compound & symmetry & method & average distance from the Ge site to its 8 nearest neighbors [Å] \\
\hline
IrGe & P21/c & DFT (r2SCAN) & 2.625 \\